DFT results

Si2GeC3 [Cm, No. 8]; PET-OMat-S (machine-learned potential); total energy with respect to the Cm configuration with 50% unlike-atom pairs 12.38 meV atom⁻¹
Li2PbGeS3Se [Cc]; N12-SX (remark: doubtful: it includes the strain energy of another functional's geometry); total energy with respect to the Cm configuration with 50% unlike-atom pairs 0.360 meV atom⁻¹